DFT results

Q: What does r²SCAN+U give for Ca2MnTa2O8 (space group C2/c, #15)?
A: The mean on site force constant (Ca) is 166 N/m, the mean on site force constant (Mn) is 106 N/m, the mean on site force constant (Ta) is 554 N/m and the mean on site force constant (O) is 215 N/m.

Q: What does r2SCAN meta-GGA give for BaPt(PO4)2 (space group C2/m, #12)?
A: The mean on site force constant (Ba) is 83 N/m, the mean on site force constant (Pt) is 728 N/m, the mean on site force constant (P) is 964 N/m and the mean on site force constant (O) is 353 N/m.

Q: What does r²SCAN+rVV10 give for SnVS3 (space group Pnma, #62)?
A: The mean on site force constant (Sn) is 87 N/m, the mean on site force constant (V) is 121 N/m and the mean on site force constant (S) is 115 N/m.

Q: What does r2SCAN meta-GGA give for CaMgIn2 (space group Fm-3m, #225)?
A: The mean on site force constant (Ca) is 69 N/m, the mean on site force constant (Mg) is 39 N/m and the mean on site force constant (In) is 52 N/m.

Task: estimate the r2SCAN meta-GGA result for tetragonal Fe3B (space group I-4, #82).
Answer: mean on site force constant (Fe) 186 N/m and mean on site force constant (B) 145 N/m

Task: estimate the r²SCAN+rVV10 result for Ag2ZnSnTe3S (space group Cm, #8).
Answer: mean on site force constant (Ag) 54 N/m, mean on site force constant (Zn) 79 N/m, mean on site force constant (Sn) 153 N/m, mean on site force constant (Te) 109 N/m and mean on site force constant (S) 122 N/m

Q: What does r2SCAN meta-GGA give for LiMoO2(PO4) (space group P21/c, #14)?
A: The mean on site force constant (Li) is 48 N/m, the mean on site force constant (Mo) is 797 N/m, the mean on site force constant (P) is 981 N/m and the mean on site force constant (O) is 333 N/m.

Task: estimate the r²SCAN+U result for SrV4O10 (space group P-1, #2).
Answer: mean on site force constant (Sr) 87 N/m, mean on site force constant (V) 535 N/m and mean on site force constant (O) 239 N/m

Q: What does r2SCAN meta-GGA give for Sc5SiS4 (space group I4/m, #87)?
A: The mean on site force constant (Sc) is 106 N/m, the mean on site force constant (Si) is 192 N/m and the mean on site force constant (S) is 133 N/m.

Q: What does r2SCAN meta-GGA give for Sr2Sc2(B2O5)(BO3)2 (space group P-1, #2)?
A: The mean on site force constant (Sr) is 116 N/m, the mean on site force constant (Sc) is 265 N/m, the mean on site force constant (B) is 610 N/m and the mean on site force constant (O) is 327 N/m.

Q: What does r2SCAN meta-GGA give for ramsdellite-type TiO2?
A: The mean on site force constant (Ti) is 325 N/m and the mean on site force constant (O) is 219 N/m.

Q: What does r²SCAN+rVV10 give for Rb2MnCrS4 (space group Fddd)?
A: The mean on site force constant (Rb) is 27 N/m, the mean on site force constant (Mn) is 132 N/m, the mean on site force constant (Cr) is 311 N/m and the mean on site force constant (S) is 124 N/m.

Q: What does r²SCAN+rVV10 give for AgCd2AlTe4 (space group I-42m, #121)?
A: The mean on site force constant (Ag) is 48 N/m, the mean on site force constant (Cd) is 78 N/m, the mean on site force constant (Al) is 134 N/m and the mean on site force constant (Te) is 113 N/m.

Q: What does r²SCAN+U give for CoPt3O6 (space group Cmmm, #65)?
A: The mean on site force constant (Co) is 113 N/m, the mean on site force constant (Pt) is 596 N/m and the mean on site force constant (O) is 290 N/m.

Q: What does r2SCAN meta-GGA give for GaSnAsO6 (space group P-31c, #163)?
A: The mean on site force constant (Ga) is 326 N/m, the mean on site force constant (Sn) is 348 N/m, the mean on site force constant (As) is 567 N/m and the mean on site force constant (O) is 268 N/m.

Task: estimate the r²SCAN+rVV10 result for RhPS4 (space group P-1, #2).
Answer: mean on site force constant (Rh) 258 N/m, mean on site force constant (P) 365 N/m and mean on site force constant (S) 170 N/m